Calculated properties

| compound | space group | method | result |
|---|---|---|---|
| Sc6As2PSe3 | C2/m | r2SCAN meta-GGA | average distance from As to its 6 nearest neighbors 2.739 Å; average distance from P to its 6 nearest neighbors 2.676 Å |
| monoclinic Te2AsPSe | C2/m | r2SCAN+D3(BJ) | average distance from As to its 6 nearest neighbors 2.779 Å; average distance from P to its 6 nearest neighbors 2.738 Å |
| monoclinic In6As2PSb3 | C2/m | DFT (PBEsol) | average distance from As to its 6 nearest neighbors 2.818 Å; average distance from P to its 6 nearest neighbors 2.741 Å |
| monoclinic Te4Sb3AsI4 | Cm | r2SCAN+D3(BJ) | average distance from As to its 6 nearest neighbors 3.032 Å; average distance from Sb to its 6 nearest neighbors 3.079 Å |